Q: What does HSE06 hybrid DFT give for the (11-20) surface plane of CoNiCu6 (P3m1) (3.7 Å slab)?
A: The calculated band gap is 0.00 eV.